First-principles data

1. trigonal GaGeP in P3m1: PET-MAD-S 1.6 (machine-learned potential) bulk modulus K 72 GPa